{"formula": "Na4GaI5", "sg": "I4/m", "xc": "r2SCAN meta-GGA", "static relative permittivity": 13}
{"formula": "Zn5S2Se3", "sg": "R-3m", "xc": "r2SCAN meta-GGA", "lowest zone-center optical phonon frequency (negative if imaginary) [cm^-1]": -96.27}
{"formula": "Gd2MnCo2", "sg": "Immm", "xc": "MACE-MPA-0 (machine-learned potential)", "lowest zone-center optical phonon frequency (negative if imaginary) [cm^-1]": 82.79}
{"formula": "YInN2", "sg": "Pmn21", "xc": "DFT (PBEsol)", "Hill-averaged shear modulus GH [GPa]": 34.88, "Young's modulus (Voigt–Reuss–Hill average) [GPa]": 95.69, "VRH Poisson's ratio": 0.371, "polycrystalline longitudinal sound velocity [km/s]": 5.420, "polycrystalline shear wave velocity [km/s]": 2.451}
{"formula": "CaAlGa3O7", "sg": "P1", "case": "-1% uniaxial strain along [010]", "xc": "r2SCAN meta-GGA", "remark": "without LO-TO splitting", "highest Γ-point phonon frequency [cm^-1]": 879}
{"formula": "SrHfNb2O8", "sg": "C2/m", "xc": "DFT (PBEsol)", "formation energy [eV/atom]": -3.0}
{"formula": "Ti6PdPt", "sg": "Pm-3", "xc": "HISS", "lowest zone-center optical phonon frequency (negative if imaginary) [cm^-1]": 129.4}
{"formula": "CsNaI2", "sg": "P4/nmm", "xc": "PET-MAD-S 1.6 (machine-learned potential)", "remark": "without LO-TO splitting", "highest Γ-point phonon frequency [cm^-1]": 186}
{"formula": "Ca4MgTe3S2", "sg": "Imm2", "xc": "DFT (PBEsol)", "atomic volume [Å^3/atom]": 27}
{"formula": "SnSi3", "sg": "Fmm2", "xc": "r2SCAN meta-GGA", "Hill-averaged shear modulus GH [GPa]": 40.76, "Young's modulus (Voigt–Reuss–Hill average) [GPa]": 102.8, "VRH Poisson's ratio": 0.261, "empirical-model Hv [GPa]": 6.154, "polycrystalline longitudinal sound velocity [km/s]": 6.076}
{"formula": "K2ScF5", "sg": "P4/mmm", "xc": "PET-MAD-S 1.6 (machine-learned potential)", "Hill-averaged shear modulus GH [GPa]": 8.42, "Young's modulus (Voigt–Reuss–Hill average) [GPa]": 22.78, "single-crystal elastic constant C11 [GPa]": 41.52, "single-crystal elastic constant C12 [GPa]": 5.30, "single-crystal elastic constant C13 [GPa]": 9.13, "single-crystal elastic constant C33 [GPa]": 133.3}
{"formula": "SnSi4GeC4", "sg": "Cm", "xc": "DFT (PBEsol)", "atomic volume [Å^3/atom]": 13}
{"formula": "Ag4SnGe", "sg": "P1", "xc": "HSE06 hybrid DFT", "calculated bandgap [eV]": 0.0}
{"formula": "AlInSi2O7", "sg": "C2", "xc": "DFT (PBEsol)", "Hill-averaged shear modulus GH [GPa]": 68.85, "Young's modulus (Voigt–Reuss–Hill average) [GPa]": 182.4, "ω_max(Γ) of the simulation cell [cm^-1]": 1069, "enthalpy of mixing ΔH_mix from the C2/m end members In2Si2O7 and Al2Si2O7 [meV atom⁻¹]": -4.267, "VRH Poisson's ratio": 0.325, "polycrystalline longitudinal sound velocity [km/s]": 7.794}
{"formula": "magnesium gallate", "sg": "R3m", "xc": "DFT (PBEsol)", "lowest zone-center optical phonon frequency (negative if imaginary) [cm^-1]": 127.0, "average lattice thermal conductivity at 300 K [W/mK]": 17.45, "κ_lat ⊥ c at 300 K [W/mK]": 17.56, "lattice thermal conductivity in the c direction at 300 K [W/mK]": 17.23, "Tr(κL)/3 at 300 K with zero isotopic mass variance [W/mK]": 17.59, "experiment": "MgGa2O4 (spinel, Fd-3m): thermal conductivity 16.26 W/(m K) (single crystal, 298 K)"}
{"formula": "magnesium orthosilicate", "sg": "Cmc21", "xc": "r2SCAN meta-GGA", "static relative permittivity": 15, "experiment": "Mg2SiO4 (forsterite, Pnma): static permittivity 6.5"}
{"formula": "BaCa2Bi2", "sg": "P-3m1", "xc": "DFT (PBEsol)", "remark": "without LO-TO splitting", "highest Γ-point phonon frequency [cm^-1]": 170}
{"formula": "C3IN", "sg": "P21/m", "case": "at 6 GPa", "xc": "DFT-LDA", "lowest zone-center optical phonon frequency (negative if imaginary) [cm^-1]": 63.87}
{"formula": "TiMoGe", "sg": "I4/mmm", "xc": "DFT (PBEsol)", "remark": "doubtful: the cell is unstable against strain in DFT", "single-crystal elastic constant C11 [GPa]": 174.2, "single-crystal elastic constant C12 [GPa]": 201.3, "single-crystal elastic constant C13 [GPa]": 121.7, "single-crystal elastic constant C33 [GPa]": 322.5, "single-crystal elastic constant C44 [GPa]": 51.86}
{"formula": "TaRh2Zn", "sg": "I4/mmm", "xc": "r2SCAN meta-GGA", "electron-phonon resistivity at 300 K [μΩ-cm]": 14}
{"formula": "Hf2ZrAlC4", "sg": "Pmmm", "xc": "r2SCAN meta-GGA", "atomic volume [Å^3/atom]": 12}
{"formula": "WTi2O6", "sg": "C2", "xc": "DFT (PBEsol)", "atomic volume [Å^3/atom]": 21}
{"formula": "In2Al2P3As", "sg": "R3m", "xc": "HISS", "calculated bandgap [eV]": 1.7}
{"formula": "CoIn", "sg": "Pm-3m", "xc": "LAK", "atomic volume [Å^3/atom]": 17}
{"formula": "SnZrF6", "sg": "R-3", "xc": "GW (G₀W₀@r2SCAN)", "calculated bandgap [eV]": 7.4}
{"formula": "FeCd2", "sg": "Cmcm", "xc": "PBEsol+DMFT", "highest long-lived on-site d-electron moment in the paramagnetic (PM) phase [μ_B]": 2.447, "largest instantaneous d-electron local moment [μ_B]": 2.642}
{"formula": "Al2SnO5", "sg": "Cmcm", "xc": "DFT (PBEsol)", "Hill-averaged shear modulus GH [GPa]": 81.23, "Young's modulus (Voigt–Reuss–Hill average) [GPa]": 211.2, "VRH Poisson's ratio": 0.300, "polycrystalline longitudinal sound velocity [km/s]": 7.733, "polycrystalline shear wave velocity [km/s]": 4.132}
{"formula": "NiIn2", "sg": "I4/mcm", "xc": "r2SCAN meta-GGA", "bulk modulus B0 [GPa]": 77}
{"formula": "SrAg2Se2", "sg": "I4/mmm", "xc": "DFT (PBEsol)", "remark": "without LO-TO splitting", "highest Γ-point phonon frequency [cm^-1]": 170}
{"formula": "Ga2C", "sg": "P63/mmc", "xc": "DFT (PBEsol)", "ρλ along the c-axis [10⁻¹⁶ Ω m²]": 26.50}
{"formula": "Rb2BiSbO4", "sg": "C2", "case": "+3% uniaxial strain along [100]", "xc": "RS-DDH+SOC", "calculated bandgap [eV]": 3.8}
{"formula": "bismuth antimonate", "sg": "I41/a", "xc": "r2SCAN meta-GGA", "average electronic part of the relative permittivity": 5.354, "long-wavelength index of refraction (isotropic average)": 2.314, "extraordinary minus ordinary refractive index": -0.036}